NaCl (sodium chloride), (110) surface plane, t$_{film}$ = 18.1 Å by PBE+rVV10L -> ionization potential 6.27 eV; vs measured: NaCl (Fm-3m): ionisation energy 9 eV
ordered Cd$_{0.5}$Hg$_{0.5}$Se [P3m1, #156], (11$\bar{2}$0) surface plane, t$_{film}$ = 8.7 Å by LDA -> ionization potential 5.81 eV